Computed values

SnH4 (C2/c) | rVV10 | lowest optical-branch frequency at the BZ center (negative for an imaginary mode) 25.26 cm-1